DFT results

| crystal | symmetry | case | method | strain energy [meV per atom] | applied uniaxial stress (σ > 0 for tension) [GPa] |
|---|---|---|---|---|---|
| Mg3 Mo1 P4 | No. 31 | -1% strain applied along the [100] axis | TM | 0.256 | -0.337 |